DFT results

[DFT (PBE)] MgS in F-43m: Voigt–Reuss–Hill shear modulus = 18.71 GPa, Young's modulus (Voigt–Reuss–Hill average) = 50.41 GPa, single-crystal elastic constant C11 = 68.75 GPa, single-crystal elastic constant C12 = 48.11 GPa, single-crystal elastic constant C44 = 27.85 GPa